an extra Cl atom in amorphous Ta75Si25, mean over cells
functional: r2SCAN
remark: not checked against measurements; a learned potential made the glass
ZPE correction to the permeation activation energy, relative to gaseous Cl₂: 0.02 eV

an extra Ar atom in amorphous Ti37Al27C36, mean over cells
functional: r2SCAN
remark: not checked against measurements; a saddle's energy may be too low, if the glass itself settled; an unconverged hop may be higher; leaves out a cell with no converged saddle; a learned potential made the glass
zero-point correction to the activation energy of permeation (from Ar gas): 0.03 eV